Calculated properties

## titanium tin selenide TiSn$_{2}$Se$_{6}$ (space group C2/m), lattice fixed to that of ZrSn$_{2}$Se$_{6}$
rVV10 results
density of states within about 0.2 eV of the Fermi energy: 0.360 states/eV per atom

## niobium molybdenum ruthenium carbide NbMoRuC (space group P$\bar{6}$m2)
r²SCAN results
density of states within about 0.2 eV of the Fermi energy: 0.580 states/eV per atom

## copper molybdenum arsenide Cu$_{3}$MoAs$_{2}$ (space group P$\bar{4}$m2)
MS-B86bl results
density of states within about 0.2 eV of the Fermi energy: 0.307 states/eV per atom

## tantalum zirconium titanium nitride TaZrTi$_{2}$N$_{4}$ (space group Pmm2)
r²SCAN results
density of states within about 0.2 eV of the Fermi energy: 0.425 states/eV per atom